First-principles data

Compound  Case  Theory  Remark  Result
amorphous GaZnO_x (Ga/Zn = 5/1)  O atom (neighbours Ga at 1.79 Å (which has 3 O), Ga at 1.92 Å (5 O), Ga at 2.02 Å (5 O); 3.16 Å from the defect) at an O vacancy holding one H (charge 0; as H on metal; the missing O was bonded to 2 Ga and 1 Zn; nearest metals Ga at 1.8 Å, Ga at 2.0 Å, Zn at 2.4 Å, Ga at 3.1 Å and Ga at 3.1 Å)  LAK on r²SCAN geometries  a learned potential made the glass; this form is never the stable one in HSE06  net s spin on the atom (in its PAW sphere) 0.005 electrons; net p spin on the atom (in its PAW sphere) 0.082 electrons
amorphous SiO2 with a methylated surface, used as a model of SiOCH, having 2.8 Si-CH3 and 1.4 OH per square nanometer  reaction O-H* + butanal → O-(butanal·H)*, 1.45 nm² cell  ωB97M-V//r²SCAN+rVV10 with a CCSD(T) cluster correction  r2SCAN+rVV10 missed its lab check on barriers; one patch of a glass that a learned potential made; the slab may have a lower form  transition-state energy (relative to the separated reactants) 1.04 eV
silicon at the Σ7 (321)[-111] symmetric tilt grain boundary in body-centered cubic molybdenum  most stable interstitial site, one solute atom per 0.93 nm²  r2SCAN meta-GGA  this method missed its lab check  segregation energy from a substitutional site in bulk Mo (negative if bound) -0.15 eV
the aqueous cleavage of the Si-O bond of Si(OH)F2-OH by HF with H3O⁺  3 further explicit waters, etchant at 1 mol/L, its parts already together, an alternative to the lowest path found, associative path  PBE0-D3(BJ)/SMD//B3LYP-D4  this method missed its lab check  Gibbs energy barrier at 25 °C (largest rise from the reactants or any minimum reached first) 52.6 kJ/mol